At the optB88-vdW level, TaZrSe4 (C2/c) shows a density of states within about 0.4 eV of the Fermi energy of 0.410 states/eV per atom.
According to RPBE, a neutral native Sc interstitial in rhombohedral ScIn3O6 (R3, No. 146) (supercell of 30 atoms) has a calculated width of the largest electronic gap close to EF of 0.757 eV and a calculated energy gap between occupied and unoccupied states of 0.000 eV.
At the r2SCAN level, an atomically thin sheet of rhombohedral MoSeTe (R3m, No. 160) (3 layers thick) shows a calculated bandgap of 0.2 eV.
At the SevenNet-0 (machine-learned potential) level, Se-site Br (4-fold site) in tetragonal CsAg4Se3 (P4/mmm, No. 123) (1 in every 12 substituted) shows a substitution energy E_sub of -1.2 eV.
At the HSE06@PBE level, the (010) surface of orthorhombic BaCl2 (Pnma) (9.4 Å film) shows an electron affinity of 1.5 eV.
At the PET-OMat-S (machine-learned potential) level, a neutral S vacancy (site 4 of 8) in trigonal Zr2WMoS8 (P3m1, No. 156) (36-atom cell, chemical potentials of the pure elements) (remark: doubtful: it includes the strain energy of another functional's geometry) shows an E_form of 3.4 eV.
At the PBE+D3 level, rhombohedral ordered Sn0.5Ge0.5 (R-3m, No. 166) (remark: doubtful) shows a density of states within about 0.2 eV of the Fermi energy of 0.042 states/eV per atom.
At the WC level, orthorhombic KMg3ZnAsO3 (Amm2, No. 38) shows a mean atomic volume of 17 Å^3/atom.
At the optB88-vdW level, the (11-20) surface of Hf2Ti2CN3 (R-3m) (4.7 Å film) (remark: doubtful: it includes the strain energy of another functional's geometry) shows a surface energy σ of 3.3 J/m2.
At the HSE06@PBE level, monoclinic Ga3AlPAs3 (Cm, No. 8) shows a calculated Eg^dir of 1.743 eV.
According to PBE, a tetragonal SiS2(110) slab (I-42d, No. 122) (film thickness 10.0 Å) has a valence band maximum below the vacuum level of 6.8 eV.
According to PBEsol, a monoclinic HfWNi4(100) slab (C2/m, No. 12) (film thickness 3.9 Å) has a mean NN distance of 2.509 Å, a geometric slab thickness excluding atomic radii of 2.656 Å and a smallest interatomic separation of 2.464 Å.